When a complex of a H interstitial defect and a H interstitial defect in gallium(III) phosphide (GaP) (charge 0, D2d symmetry) is calculated with r2SCAN, the H-H bond distance at the defect in a 64-site cell with one k-point is 0.749 Å and the total magnetic moment (spin contribution) is 0 μ_B.